Calculated properties

Ti at the interface of a Σ13 (510)[001] symmetric tilt bicrystal of fcc Al, substitutional solute on the Al site, 0.82 atoms nm⁻²; PBEsol + Landauer transport (remark: the same calculation in r2SCAN missed its lab check on pure metals' clean boundaries; may not be converged); ΔRA relative to the clean boundary: 0.082 fΩ m²; RA product: 0.349 fΩ m²; 1 − T̄ (T̄ = mean electron transmission probability): 34.9 %; Landauer conductance per unit cross-sectional area: 0.9977 ×10¹⁵ S/m²
Zn solute at the fcc Ir Σ5 (001) twist boundary, substitutional solute on the Ir site, 2.71 atoms nm⁻²; PBEsol + Landauer transport (remark: the same calculation in r2SCAN missed its lab check on pure metals' clean boundaries; may not be converged); ΔRA relative to the clean boundary: 0.182 fΩ m²; RA product: 0.783 fΩ m²; 1 − T̄ (T̄ = mean electron transmission probability): 61.5 %; Landauer conductance per unit cross-sectional area: 0.7852 ×10¹⁵ S/m²
Co substituting for Ni at the (111) twin boundary in MnP-type NiSi, 0.88 solute atoms per nm²; r²SCAN + Landauer transport (remark: this method missed its lab check on pure metals' clean boundaries; the solute hardly binds there; the solute's site lies off the boundary plane; may not be converged); ΔRA relative to the clean boundary: 0.040 fΩ m²; RA product: 1.59 fΩ m²; 1 − T̄ (T̄ = mean electron transmission probability): 49.4 %; Landauer conductance per unit cross-sectional area: 0.3098 ×10¹⁵ S/m²
hcp-Ru Σ7 (0001) twist GB with Al at the boundary, substitutional solute on the Ru site, 0.75 atoms nm⁻²; LAK + Landauer transport (remark: the same calculation in r2SCAN missed its lab check on pure metals' clean boundaries; may not be converged); ΔRA relative to the clean boundary: 0.047 fΩ m²; RA product: 0.680 fΩ m²; 1 − T̄ (T̄ = mean electron transmission probability): 53.5 %; Landauer conductance per unit cross-sectional area: 0.7872 ×10¹⁵ S/m²
interstitial B at the Σ3 (112)[1-10] symmetric tilt grain boundary in L12 Al3Sc, 1.22 at/nm² of solute; r²SCAN + Landauer transport (remark: this method missed its lab check on pure metals' clean boundaries; may not be converged); ΔRA relative to the clean boundary: 0.14 fΩ m²; RA product: 1.92 fΩ m²; 1 − T̄ (T̄ = mean electron transmission probability): 51.9 %; Landauer conductance per unit cross-sectional area: 0.2703 ×10¹⁵ S/m²
S-doped Σ5 (310)[001] symmetric tilt grain boundary in bcc W, solute in interstitial positions, 1.26 per nm² of boundary area; r²SCAN + Landauer transport (remark: this method missed its lab check on pure metals' clean boundaries; may not be converged); ΔRA relative to the clean boundary: 0.090 fΩ m²; RA product: 1.22 fΩ m²; 1 − T̄ (T̄ = mean electron transmission probability): 51.5 %; Landauer conductance per unit cross-sectional area: 0.4222 ×10¹⁵ S/m²
molybdenum substituting for Cu at the (211) twin boundary in θ-CuAl2, 1.36 at/nm² of solute; LAK + Landauer transport (remark: the same calculation in r2SCAN missed its lab check on pure metals' clean boundaries; may include another fault beside the boundary; may not be converged); ΔRA relative to the clean boundary: 0.131 fΩ m²; RA product: 1.08 fΩ m²; 1 − T̄ (T̄ = mean electron transmission probability): 50.1 %; Landauer conductance per unit cross-sectional area: 0.4649 ×10¹⁵ S/m²
Zn solute at the Σ = 7 (111) twist boundary in face-centred cubic Cu, substitutional solute on the Cu site, 0.86 atoms nm⁻²; PBEsol + Landauer transport (remark: the same calculation in r2SCAN missed its lab check on pure metals' clean boundaries; the solute changed the boundary's structure; may not be converged); ΔRA relative to the clean boundary: -0.008 fΩ m²; RA product: 0.0982 fΩ m²; 1 − T̄ (T̄ = mean electron transmission probability): 9.87 %; Landauer conductance per unit cross-sectional area: 1.005 ×10¹⁵ S/m²
Co substituting for Ni at the Σ5 (210)[001] symmetric tilt grain boundary in CsCl-type NiAl, 1.36 solute atoms per nm²; LDA + Landauer transport (remark: the same calculation in r2SCAN missed its lab check on pure metals' clean boundaries; the solute hardly binds there; the solute's site lies off the boundary plane; what a magnetic solute adds depends strongly on the functional; the functionals differ on the solute's moment; may not be converged; its magnetic state is unsure); ΔRA relative to the clean boundary: 0.065 fΩ m²; RA product: 0.838 fΩ m²; 1 − T̄ (T̄ = mean electron transmission probability): 46.2 %; Landauer conductance per unit cross-sectional area: 0.5511 ×10¹⁵ S/m²
P substituted for Si at the (101) twin boundary in TiSi2 (C54 structure), solute coverage 1.24 nm⁻², axes a < b < c; PBEsol + Landauer transport (remark: the same calculation in r2SCAN missed its lab check on pure metals' clean boundaries; the solute hardly binds there; the solute's site lies off the boundary plane; may not be converged); ΔRA relative to the clean boundary: 0.106 fΩ m²; RA product: 1.08 fΩ m²; 1 − T̄ (T̄ = mean electron transmission probability): 40.9 %; Landauer conductance per unit cross-sectional area: 0.3800 ×10¹⁵ S/m²
B solute at the Σ9 (114)[1-10] STGB in fcc Rh, solute in interstitial positions, 0.82 per nm² of boundary area; r²SCAN + Landauer transport (remark: this method missed its lab check on pure metals' clean boundaries; may not be converged); ΔRA relative to the clean boundary: 0.020 fΩ m²; RA product: 0.430 fΩ m²; 1 − T̄ (T̄ = mean electron transmission probability): 50.5 %; Landauer conductance per unit cross-sectional area: 1.175 ×10¹⁵ S/m²
Ag at the Σ19 (116)[1-10] symmetric tilt grain boundary in bcc Mo, substituting for Mo, 3.27 solute atoms per nm²; r²SCAN + Landauer transport (remark: this method missed its lab check on pure metals' clean boundaries; may not be converged); ΔRA relative to the clean boundary: 0.084 fΩ m²; RA product: 0.935 fΩ m²; 1 − T̄ (T̄ = mean electron transmission probability): 53.7 %; Landauer conductance per unit cross-sectional area: 0.5740 ×10¹⁵ S/m²
Ag_Al substitution at the Σ3 (111)[1-10] STGB in CsCl-type RuAl, 1.62 at/nm² of solute; PBEsol + Landauer transport (remark: the same calculation in r2SCAN missed its lab check on pure metals' clean boundaries; may not be converged); ΔRA relative to the clean boundary: -0.26 fΩ m²; RA product: 1.24 fΩ m²; 1 − T̄ (T̄ = mean electron transmission probability): 63.2 %; Landauer conductance per unit cross-sectional area: 0.5098 ×10¹⁵ S/m²
fluorite CoSi2 Σ9 (221)[1-10] symmetric tilt grain boundary with Al replacing Si, 0.79 at/nm² of solute; LAK + Landauer transport (remark: the same calculation in r2SCAN missed its lab check on pure metals' clean boundaries; may not be converged); ΔRA relative to the clean boundary: -0.090 fΩ m²; RA product: 1.97 fΩ m²; 1 − T̄ (T̄ = mean electron transmission probability): 61.4 %; Landauer conductance per unit cross-sectional area: 0.3117 ×10¹⁵ S/m²